Relaxed structures from a DFT study of an N vacancy near the interface of pseudomorphic Al0.5Ga0.5N on GaN(0001)

They can include metastable forms and reference structures, such as a clean host or a free molecule. Learned potentials proposed many of the starting structures, and made any amorphous part.

A periodic cell (Al40Ga120N159, charge -1), relaxed in HSE06:
319
Lattice="12.7344 0 0 0 11.0283 0 0 0 25.6158" pbc="T T T"
N 0.004 1.841 0.723
N 3.183 1.839 0.675
N 6.372 1.841 0.723
N 9.552 1.839 0.679
N 1.591 4.596 0.675
N 4.779 4.599 0.723
N 7.96 4.597 0.682
N 11.147 4.599 0.723
N -0.001 7.354 0.677
N 3.187 7.357 0.723
N 6.368 7.354 0.682
N 9.555 7.356 0.724
N 1.595 10.113 0.722
N 4.774 10.11 0.677
N 7.963 10.113 0.725
N 11.143 10.111 0.676
Ga 1.599 0.924 1.341
Ga 4.772 0.919 1.327
Ga 7.966 0.924 1.343
Ga 11.14 0.918 1.329
Ga 0.007 3.681 1.342
Ga 3.18 3.676 1.327
Ga 6.373 3.681 1.343
Ga 9.549 3.675 1.33
Ga 1.588 6.432 1.326
Ga 4.782 6.438 1.343
Ga 7.956 6.433 1.333
Ga 11.149 6.438 1.343
Ga 3.19 9.196 1.343
Ga 6.363 9.19 1.33
Ga 9.557 9.195 1.343
Ga 12.731 9.19 1.329
N 1.591 0.919 3.298
N 4.77 0.917 3.29
N 7.957 0.919 3.3
N 11.137 0.917 3.291
N -0.001 3.676 3.298
N 3.179 3.674 3.289
N 6.366 3.677 3.3
N 9.545 3.674 3.292
N 1.587 6.431 3.289
N 4.775 6.433 3.3
N 7.954 6.431 3.294
N 11.141 6.433 3.299
N 3.183 9.19 3.299
N 6.362 9.188 3.292
N 9.549 9.19 3.3
N 12.729 9.187 3.29
Ga 3.181 1.838 3.93
Ga 6.362 1.837 3.928
Ga 9.547 1.838 3.931
Ga 12.73 1.836 3.926
Ga 1.59 4.595 3.929
Ga 4.771 4.594 3.929
Ga 7.956 4.594 3.934
Ga 11.138 4.594 3.928
Ga 3.179 7.349 3.928
Ga 12.732 7.35 3.93
Ga 6.364 7.352 3.934
Ga 9.546 7.35 3.93
Ga 1.587 10.107 3.927
Ga 4.773 10.109 3.93
Ga 7.954 10.108 3.929
Ga 11.139 10.108 3.93
N 3.176 1.834 5.886
N 6.358 1.835 5.887
N 9.54 1.835 5.887
N 12.724 1.834 5.884
N 1.586 4.591 5.885
N 4.768 4.591 5.887
N 7.95 4.591 5.891
N 11.133 4.591 5.885
N 3.177 7.345 5.886
N 6.359 7.348 5.891
N 9.542 7.347 5.888
N 12.728 7.344 5.886
N 1.584 10.102 5.885
N 4.769 10.105 5.886
N 7.949 10.105 5.888
N 11.133 10.103 5.885
Ga 1.582 0.913 6.52
Ga 4.767 0.914 6.524
Ga 7.947 0.915 6.527
Ga 11.131 0.913 6.518
Ga 3.176 3.672 6.524
Ga 6.358 3.671 6.529
Ga 9.542 3.672 6.526
Ga 12.727 3.674 6.52
Ga 1.585 6.427 6.527
Ga 4.767 6.427 6.53
Ga 7.95 6.429 6.529
Ga 11.134 6.428 6.526
Ga 3.178 9.183 6.521
Ga 6.358 9.186 6.528
Ga 9.54 9.185 6.526
Ga 12.724 9.182 6.519
N 1.575 0.908 8.475
N 4.762 0.911 8.476
N 7.941 0.912 8.484
N 11.122 0.908 8.469
N 3.173 3.669 8.476
N 6.353 3.669 8.487
N 9.538 3.67 8.48
N 12.724 3.675 8.474
N 1.583 6.423 8.481
N 4.764 6.423 8.488
N 7.946 6.427 8.484
N 11.129 6.425 8.483
N 3.177 9.178 8.475
N 6.352 9.184 8.483
N 9.534 9.182 8.482
N 12.716 9.175 8.47
Ga 3.171 1.831 9.111
Ga 6.347 1.829 9.129
Ga 9.535 1.831 9.117
Ga 12.71 1.834 9.099
Ga 1.585 4.584 9.125
Ga 4.759 4.584 9.132
Ga 7.947 4.589 9.123
Ga 11.13 4.586 9.123
Ga 3.171 7.343 9.127
Ga 6.355 7.348 9.126
Ga 9.537 7.344 9.124
Ga 12.725 7.339 9.121
Ga 1.577 10.088 9.1
Ga 4.762 10.106 9.124
Ga 7.942 10.101 9.125
Ga 11.13 10.1 9.114
N 12.691 1.837 11.041
N 1.571 10.069 11.043
N 3.158 1.823 11.056
N 6.336 1.828 11.085
N 9.528 1.831 11.068
N 1.59 4.576 11.08
N 4.752 4.579 11.089
N 7.947 4.592 11.075
N 11.128 4.582 11.078
N 3.167 7.338 11.083
N 9.535 7.342 11.08
N 12.727 7.329 11.074
N 6.353 7.352 11.08
N 4.757 10.111 11.078
N 7.936 10.099 11.081
N 11.128 10.096 11.066
Ga 1.547 0.891 11.636
Ga 4.734 0.92 11.747
Ga 7.936 0.914 11.712
Ga 11.118 0.907 11.712
Ga 6.354 3.67 11.718
Ga 9.535 3.666 11.722
Ga 12.727 3.664 11.711
Ga 1.583 6.408 11.736
Ga 4.763 6.423 11.719
Ga 7.94 6.428 11.727
Ga 11.131 6.421 11.713
Ga 3.17 9.183 11.713
Ga 6.338 9.191 11.736
Ga 9.534 9.184 11.71
Ga 12.716 9.168 11.715
Ga 3.168 3.638 11.753
N 1.512 0.868 13.538
N 4.692 0.922 13.713
N 7.964 0.934 13.657
N 11.075 0.883 13.671
N 3.151 3.596 13.723
N 0.031 3.68 13.663
N 6.395 3.696 13.662
N 9.513 3.653 13.686
N 1.565 6.379 13.704
N 4.798 6.446 13.664
N 7.914 6.421 13.691
N 11.162 6.433 13.663
N 12.676 9.132 13.675
N 3.202 9.204 13.664
N 6.304 9.19 13.702
N 9.559 9.199 13.66
Al 3.012 1.726 14.349
Ga 6.342 1.843 14.294
Al 9.528 1.829 14.269
Ga 12.708 1.816 14.262
Al 1.615 4.542 14.311
Ga 4.77 4.584 14.299
Al 7.952 4.597 14.275
Ga 11.147 4.58 14.287
Ga 3.182 7.35 14.293
Ga 9.547 7.347 14.286
Al 12.731 7.318 14.274
Al 6.349 7.365 14.28
Ga 1.563 10.088 14.265
Al 4.737 10.148 14.311
Ga 7.942 10.114 14.288
Al 11.125 10.091 14.262
N 9.527 1.821 16.163
N 12.71 1.841 16.218
N 6.478 1.893 16.23
N 1.664 4.487 16.206
N 7.961 4.604 16.17
N 11.202 4.599 16.242
N 4.889 4.699 16.233
N 12.719 7.281 16.168
N 3.227 7.391 16.247
N 6.343 7.399 16.175
N 9.593 7.368 16.243
N 1.573 10.06 16.22
N 7.992 10.139 16.244
N 11.102 10.071 16.159
N 4.707 10.222 16.205
Al 1.604 0.908 16.617
Al 7.981 0.933 16.806
Ga 11.125 0.899 16.803
Al 0.051 3.654 16.799
Al 6.404 3.706 16.803
Ga 9.563 3.671 16.804
Ga 1.629 6.378 16.808
Al 11.159 6.418 16.805
Al 4.802 6.48 16.809
Ga 7.949 6.454 16.807
Ga 12.712 9.143 16.803
Al 3.185 9.233 16.8
Al 9.551 9.191 16.802
Ga 6.328 9.264 16.813
Ga 4.717 1.207 16.867
Ga 3.411 3.524 16.88
N 1.676 0.966 18.594
N 8.015 0.95 18.706
N 0.053 3.701 18.698
N 6.423 3.713 18.708
N 4.826 6.478 18.709
N 11.187 6.455 18.702
N 3.228 9.223 18.699
N 9.592 9.215 18.7
N 4.782 0.91 18.838
N 11.128 0.901 18.768
N 9.536 3.664 18.769
N 1.572 6.425 18.77
N 7.938 6.428 18.772
N 6.347 9.19 18.776
N 12.709 9.177 18.767
N 3.177 3.703 18.851
Ga 0.048 1.84 19.291
Al 9.566 1.842 19.334
Al 3.206 1.858 19.324
Ga 6.401 1.86 19.349
Al 1.603 4.606 19.336
Al 7.972 4.604 19.334
Ga 11.171 4.599 19.329
Al 0.008 7.356 19.329
Ga 3.2 7.373 19.331
Al 6.375 7.37 19.335
Ga 9.571 7.363 19.333
Ga 1.614 10.146 19.291
Al 4.782 10.122 19.334
Ga 7.977 10.127 19.336
Al 11.147 10.11 19.33
Ga 4.81 4.628 19.354
N 3.152 1.823 21.231
N 9.531 1.826 21.23
N 1.559 4.588 21.238
N 7.94 4.585 21.232
N 6.346 7.343 21.233
N 12.709 7.34 21.227
N 4.75 10.091 21.237
N 11.116 10.095 21.227
N 0.049 1.858 21.273
N 6.417 1.87 21.316
N 4.827 4.629 21.319
N 11.184 4.618 21.297
N 3.222 7.379 21.3
N 9.593 7.377 21.299
N 1.63 10.143 21.273
N 8.001 10.136 21.303
Ga 4.775 0.922 21.849
Ga 11.151 0.921 21.849
Ga 3.183 3.68 21.848
Ga 0.003 9.195 21.847
Al 1.607 0.929 21.858
Al 7.978 0.931 21.867
Al 0.016 3.681 21.855
Al 6.388 3.691 21.873
Ga 9.554 3.678 21.861
Ga 1.59 6.436 21.861
Ga 7.96 6.437 21.862
Al 11.159 6.442 21.86
Al 4.791 6.451 21.867
Al 3.193 9.204 21.854
Ga 6.366 9.195 21.863
Al 9.566 9.2 21.863
N 1.632 0.944 23.758
N 4.749 0.906 23.82
N 8.004 0.944 23.765
N 11.118 0.905 23.816
N 0.041 3.697 23.756
N 3.157 3.663 23.819
N 6.412 3.704 23.769
N 9.524 3.662 23.824
N 1.564 6.42 23.824
N 7.932 6.42 23.825
N 4.817 6.464 23.766
N 11.185 6.458 23.759
N 3.221 9.218 23.756
N 6.341 9.177 23.826
N 9.593 9.215 23.761
N 12.708 9.177 23.815
Ga 0.012 1.845 24.384
Al 3.187 1.842 24.387
Ga 6.379 1.846 24.383
Al 9.556 1.841 24.393
Al 1.595 4.597 24.387
Ga 4.785 4.605 24.382
Al 7.964 4.599 24.398
Ga 11.156 4.602 24.383
Al 0.003 7.356 24.39
Ga 3.193 7.364 24.383
Al 6.37 7.357 24.396
Ga 9.563 7.36 24.385
Ga 1.602 10.118 24.383
Al 4.776 10.114 24.389
Ga 7.971 10.117 24.386
Al 11.147 10.113 24.389

A periodic cell (Al40Ga120N159, charge -2, net moment 1 μB), relaxed in HSE06:
319
Lattice="12.7344 0 0 0 11.0283 0 0 0 25.6158" pbc="T T T"
N 3.178 1.84 0.669
N 6.365 1.842 0.715
N 9.544 1.84 0.672
N 12.733 1.842 0.718
N 1.586 4.598 0.671
N 4.774 4.599 0.713
N 7.952 4.597 0.671
N 11.14 4.6 0.72
N 3.182 7.358 0.717
N 6.362 7.355 0.67
N 9.549 7.356 0.718
N 12.728 7.355 0.675
N 1.591 10.114 0.716
N 4.77 10.112 0.67
N 7.957 10.114 0.714
N 11.137 10.112 0.673
Ga 1.594 0.925 1.341
Ga 4.766 0.919 1.326
Ga 7.96 0.925 1.341
Ga 11.134 0.919 1.329
Ga 0.002 3.682 1.342
Ga 3.175 3.676 1.325
Ga 6.368 3.682 1.34
Ga 9.541 3.676 1.329
Ga 1.584 6.434 1.328
Ga 4.777 6.439 1.339
Ga 7.95 6.433 1.327
Ga 11.144 6.439 1.345
Ga 3.186 9.197 1.342
Ga 6.359 9.191 1.327
Ga 9.552 9.196 1.341
Ga 12.727 9.191 1.329
N 1.595 0.92 3.295
N 4.775 0.917 3.286
N 7.963 0.919 3.295
N 11.143 0.917 3.288
N 0.003 3.677 3.296
N 3.182 3.674 3.286
N 6.37 3.677 3.294
N 9.551 3.674 3.288
N 1.591 6.431 3.288
N 4.778 6.433 3.293
N 7.959 6.431 3.287
N 11.146 6.434 3.298
N 0 9.189 3.288
N 3.187 9.191 3.296
N 6.367 9.188 3.286
N 9.555 9.191 3.295
Ga 0.001 1.837 3.93
Ga 3.186 1.838 3.931
Ga 6.368 1.837 3.927
Ga 9.554 1.838 3.932
Ga 1.594 4.595 3.933
Ga 4.775 4.594 3.927
Ga 7.962 4.595 3.931
Ga 11.144 4.593 3.931
Ga 3.184 7.35 3.929
Ga 0.003 7.352 3.935
Ga 6.369 7.351 3.93
Ga 9.551 7.351 3.929
Ga 1.592 10.108 3.929
Ga 4.778 10.109 3.931
Ga 7.96 10.107 3.927
Ga 11.146 10.109 3.933
N 0.006 1.835 5.888
N 3.189 1.834 5.887
N 6.373 1.834 5.885
N 9.559 1.834 5.888
N 1.597 4.59 5.89
N 4.779 4.59 5.884
N 7.965 4.591 5.887
N 11.149 4.59 5.889
N 0.006 7.349 5.891
N 3.187 7.346 5.887
N 6.372 7.345 5.886
N 9.556 7.347 5.887
N 1.596 10.106 5.886
N 4.78 10.104 5.887
N 7.965 10.103 5.884
N 11.15 10.106 5.89
Ga 1.598 0.914 6.528
Ga 4.782 0.914 6.524
Ga 7.967 0.913 6.521
Ga 11.152 0.915 6.53
Ga 0.006 3.671 6.533
Ga 3.189 3.672 6.528
Ga 6.371 3.673 6.524
Ga 9.557 3.672 6.527
Ga 1.597 6.427 6.532
Ga 4.779 6.427 6.527
Ga 7.965 6.428 6.527
Ga 11.149 6.428 6.529
Ga 0.007 9.186 6.53
Ga 3.186 9.184 6.525
Ga 6.374 9.183 6.522
Ga 9.558 9.185 6.527
N 1.604 0.911 8.486
N 4.788 0.909 8.48
N 7.975 0.909 8.478
N 11.159 0.912 8.487
N 0.012 3.667 8.494
N 3.193 3.667 8.483
N 6.375 3.673 8.481
N 9.562 3.669 8.484
N 1.601 6.421 8.49
N 4.782 6.421 8.486
N 7.97 6.424 8.483
N 11.153 6.426 8.489
N 0.013 9.184 8.488
N 3.188 9.179 8.482
N 6.381 9.176 8.476
N 9.564 9.181 8.485
Ga 0.016 1.828 9.135
Ga 3.197 1.83 9.121
Ga 6.384 1.832 9.108
Ga 9.566 1.831 9.119
Ga 1.607 4.584 9.134
Ga 4.78 4.583 9.131
Ga 7.969 4.587 9.121
Ga 11.152 4.587 9.128
Ga 0.012 7.346 9.126
Ga 3.192 7.342 9.127
Ga 6.376 7.339 9.121
Ga 9.559 7.343 9.125
Ga 1.603 10.105 9.132
Ga 4.788 10.092 9.105
Ga 7.969 10.098 9.117
Ga 11.156 10.102 9.124
N 0.025 1.825 11.1
N 3.209 1.823 11.075
N 6.396 1.832 11.057
N 9.574 1.83 11.075
N 1.614 4.579 11.095
N 4.774 4.574 11.093
N 7.971 4.584 11.077
N 11.152 4.586 11.087
N 0.015 7.349 11.083
N 3.192 7.338 11.085
N 6.376 7.329 11.076
N 9.558 7.34 11.085
N 1.605 10.11 11.095
N 4.793 10.078 11.052
N 7.97 10.093 11.075
N 11.16 10.101 11.081
Ga 1.63 0.92 11.746
Ga 4.812 0.89 11.675
Ga 7.979 0.907 11.702
Ga 11.16 0.909 11.726
Ga 0.014 3.669 11.721
Ga 6.376 3.664 11.714
Ga 9.558 3.665 11.725
Ga 1.601 6.421 11.729
Ga 4.782 6.413 11.724
Ga 7.966 6.417 11.724
Ga 11.157 6.428 11.717
Ga 0.016 9.186 11.733
Ga 3.198 9.18 11.712
Ga 6.38 9.167 11.714
Ga 9.566 9.181 11.711
Ga 3.195 3.641 11.762
N 4.832 0.841 13.601
N 8.022 0.917 13.651
N 11.134 0.897 13.69
N 1.677 0.951 13.723
N 3.16 3.596 13.746
N 9.526 3.65 13.692
N 0.033 3.691 13.669
N 6.397 3.681 13.664
N 1.568 6.409 13.688
N 4.803 6.421 13.679
N 7.939 6.397 13.69
N 11.184 6.45 13.672
N 6.364 9.132 13.675
N 3.224 9.197 13.663
N 9.6 9.198 13.665
N 12.726 9.181 13.701
Ga 0.022 1.843 14.297
Ga 6.402 1.82 14.271
Al 9.564 1.827 14.271
Al 1.59 4.587 14.298
Ga 4.763 4.559 14.331
Al 7.954 4.577 14.275
Ga 11.149 4.594 14.293
Ga 3.189 7.345 14.293
Al 6.368 7.318 14.277
Ga 9.557 7.345 14.286
Al 0.01 7.357 14.28
Ga 1.622 10.124 14.314
Al 4.806 10.069 14.257
Ga 7.973 10.094 14.278
Al 11.154 10.107 14.274
Al 3.32 1.745 14.351
N 4.791 9.992 16.14
N 6.431 1.845 16.22
N 9.501 1.816 16.164
N 12.689 1.88 16.244
N 7.896 4.562 16.168
N 11.133 4.629 16.25
N 1.454 4.692 16.163
N 6.323 7.279 16.17
N 3.195 7.383 16.249
N 9.564 7.368 16.244
N 12.681 7.396 16.174
N 7.992 10.108 16.236
N 11.101 10.102 16.169
N 4.712 4.542 16.276
N 1.645 10.224 16.267
Ga 4.667 0.92 16.576
Al 7.952 0.909 16.796
Ga 11.105 0.921 16.809
Al 1.599 1.109 16.836
Ga 2.917 3.507 16.847
Al 6.319 3.653 16.796
Ga 9.514 3.667 16.803
Al 12.714 3.708 16.806
Al 4.739 6.39 16.803
Ga 7.938 6.406 16.806
Ga 1.556 6.478 16.817
Al 11.141 6.457 16.803
Ga 6.369 9.143 16.801
Ga 0.003 9.245 16.81
Al 3.201 9.219 16.795
Al 9.556 9.191 16.801
N 4.697 0.923 18.674
N 7.977 0.939 18.695
N 1.602 0.952 18.729
N 0.014 3.716 18.709
N 6.382 3.701 18.695
N 4.796 6.465 18.699
N 11.165 6.467 18.702
N 3.205 9.221 18.694
N 9.578 9.216 18.699
N 11.091 0.912 18.775
N 3.125 3.708 18.846
N 9.501 3.663 18.768
N 1.54 6.446 18.783
N 7.916 6.417 18.77
N 6.33 9.175 18.765
N 12.691 9.194 18.772
Ga 6.33 1.837 19.28
Al 9.523 1.841 19.33
Al 3.164 1.867 19.311
Ga 12.722 1.863 19.338
Ga 4.761 4.612 19.324
Al 7.931 4.591 19.326
Ga 11.13 4.612 19.33
Ga 3.182 7.372 19.328
Al 6.346 7.355 19.326
Ga 9.544 7.363 19.33
Al 12.713 7.372 19.334
Ga 1.593 10.13 19.326
Al 4.756 10.139 19.284
Ga 7.955 10.119 19.325
Al 11.125 10.12 19.333
Al 1.565 4.624 19.352
N 3.14 1.826 21.221
N 9.501 1.827 21.225
N 1.531 4.596 21.247
N 7.911 4.581 21.223
N 6.322 7.341 21.223
N 12.683 7.348 21.23
N 4.732 10.105 21.197
N 11.095 10.099 21.228
N 0.015 1.869 21.302
N 6.38 1.859 21.268
N 4.801 4.626 21.302
N 11.155 4.624 21.297
N 3.205 7.382 21.296
N 9.568 7.378 21.296
N 1.613 10.135 21.296
N 7.98 10.134 21.291
Ga 4.753 0.923 21.845
Al 7.945 0.931 21.846
Ga 3.162 3.682 21.841
Al 6.358 3.681 21.848
Al 3.184 9.208 21.848
Ga 6.342 9.197 21.843
Al 1.589 0.933 21.852
Ga 11.118 0.924 21.858
Ga 9.526 3.679 21.857
Al 12.722 3.692 21.867
Ga 1.57 6.446 21.862
Al 4.771 6.444 21.858
Ga 7.935 6.434 21.854
Al 11.135 6.447 21.861
Al 9.544 9.202 21.859
Ga 12.716 9.198 21.859
N 7.984 0.946 23.747
N 6.396 3.699 23.749
N 3.215 9.22 23.749
N 1.619 0.948 23.752
N 4.734 0.905 23.811
N 11.099 0.906 23.819
N 0.024 3.704 23.761
N 3.141 3.664 23.811
N 9.508 3.663 23.817
N 1.55 6.425 23.822
N 7.917 6.419 23.816
N 4.803 6.462 23.755
N 11.17 6.461 23.758
N 6.324 9.178 23.809
N 9.578 9.217 23.755
N 12.693 9.179 23.82
Al 3.173 1.844 24.383
Ga 6.364 1.846 24.378
Al 9.537 1.841 24.388
Ga 12.732 1.847 24.382
Al 1.582 4.601 24.387
Ga 4.773 4.603 24.374
Al 7.946 4.597 24.388
Ga 11.138 4.605 24.385
Ga 3.184 7.365 24.38
Al 6.356 7.358 24.387
Ga 9.547 7.361 24.382
Al 12.723 7.358 24.393
Ga 1.593 10.121 24.378
Al 4.766 10.115 24.387
Ga 7.955 10.119 24.377
Al 11.131 10.114 24.391
